Crystal  Symmetry  System  Functional  Remark  Result
O11 Sr1 Ta4  No. 182  copper atom occupying a tantalum lattice site (site 1 of 2), 1 in 8  HSE  -  substitution energy 14.6 eV
Fe3 Ge1  No. 221  -  HSE  doubtful: it includes the strain energy of another functional's geometry  E_form -0.1 eV/atom
In1 O1 Sr3  No. 221  gallium atom occupying an indium lattice site, 1 in 8  AM05  doubtful: it includes the strain energy of another functional's geometry  substitution energy 0.3 eV
Co1 Ir2 Mo1  No. 139  -  HSE  -  magnetic moment 0.6 Bohr magnetons per atom
Al1 As1 In2 Sb2  No. 156  silicon atom occupying an aluminum lattice site (next to 4 Sb), 25% Si  r²SCAN  -  calculated E_gap (HOMO-LUMO) 0.000 eV
CaV2O5  P21/m  Ag substituting for V, 1 in 8  r²SCAN  -  substitution energy 6.6 eV
Ga5 P4 Sb1(010)  No. 8  7.9 Å film  HSE12  -  conduction band minimum below the vacuum level 3.7 eV
Au1 K1 Mg1 Se2  No. 13  neutral vacant potassium site, 30-atom cell, from the pure elements  r²SCAN  -  formation energy E_f 3.4 eV
Ba1 In2 Te4(100)  No. 97  4.2 Å film  HSE  -  calculated VBM–CBM gap 2.5 eV
Ag5 Sc6 Sn1(001)  No. 71  7.2 Å film  r²SCAN  -  surface formation energy 1.3 J m⁻²
Cs2NaAsBr6  Fm-3m  neutral Cs vacancy, 30-atom cell  HSE  -  calculated largest spacing between adjacent energy levels near the Fermi level 3.066 eV; calculated E_gap (HOMO-LUMO) 0.000 eV
Cu1 K2 Se4 V1(100)  No. 70  4.2 Å film  r2SCAN+rVV10  -  magnetic moment 0.2 Bohr magnetons per atom
Ca4 Ge3 Mg4 Si1  No. 107  -  MS0  -  calculated VBM–CBM gap 0.3 eV
Bi1 Ga2 Ge1(110)  No. 122  10.6 Å film  HISS  -  N(E) within ~0.2 eV of EF 0.280 states/eV per atom
B2 Mn2 Zr1  No. 139  -  SevenNet-0 (machine-learned potential)  -  lowest zone-centre optic mode frequency (negative when imaginary) 158.0 1/cm
Ba1 Ge2 Ni1 Ru1  No. 119  manganese atom occupying a ruthenium lattice site, 1 in 5  r²SCAN  -  N(E) within ~0.4 eV of EF 0.419 states/eV per atom
ZrPdAg  P63/mmc  -  r²SCAN  -  N(E) within ~0.4 eV of EF 0.674 states/eV per atom
Lu1 O4 V1  No. 15  rhodium atom occupying a lutetium lattice site, 1 in 4  HSE  -  cell length a 4.957 Å; unit-cell edge length c 10.92 Å; ⟨dNN⟩ (dopant site, 8-fold coordination) 2.292 Å; relative change in volume per atom -1.680 %
Sc2Mn2CSi2  I4/mmm  (100) surface, 7.5 Å film  GGA-PBEsol  -  N(E) within ~0.2 eV of EF 0.778 states/eV per atom; near-EF spin polarization -14.41 %; largest atomic spin magnetic moment 1.575 μ_B
Cu1 O1 S1 Zn1  No. 156  -  vdW-DF2  -  calculated VBM–CBM gap 0.0 eV
Mg2CdSn3O6  P1  -  PBE0  -  calculated largest spacing between adjacent energy levels near the Fermi level 3.208 eV; calculated E_gap (HOMO-LUMO) 3.208 eV
Al1 Ir1 Li1 Nb1(110)  No. 216  8.6 Å film  GGA-PBEsol  -  surface formation energy 2.4 J m⁻²
In7GaTe4Se4  Pm  -  PET-MAD-S 1.6+D3(BJ) (machine-learned potential)  -  E_form -0.5 eV/atom
In2 Mg1 Sr8(001)  No. 71  16.1 Å film  r²SCAN  -  surface formation energy 0.5 J m⁻²
C2 Ga1 Ge1 V4(112̄0)  No. 187  7.3 Å film  GGA-PBEsol  -  surface formation energy 2.9 J m⁻²
Fe10 Si1 Sn1  No. 12  -  GGA-PBEsol  -  volume 12 Å^3/atom
Cs2 P1 Se5  No. 2  -  r²SCAN  -  cell length a 7.500 Å; b lattice parameter 7.615 Å; unit-cell edge length c 10.32 Å
AgCu2  Fd-3m  neutral Cu-on-Ag antisite, 48-atom cell, Cu-rich  PET-OMat-S (machine-learned potential)  -  formation energy E_f 0.6 eV
Rh1 Ru1 Zr4(101)  No. 123  12.5 Å film  OFR2  doubtful: it includes the strain energy of another functional's geometry  surface formation energy 2.0 J m⁻²
As2 Au1 Cs3 K2  No. 166  -  GGA-PBEsol  -  E_form -0.4 eV/atom
La3In3Ga  P-1  neutral N interstitial, 28-atom cell, from the pure elements  r²SCAN  -  formation energy E_f -1.8 eV
TiVO4  I41md  F substituting for O (next to 1 Ti and 2 V), 1 in 24  r²SCAN  -  substitution energy -1.5 eV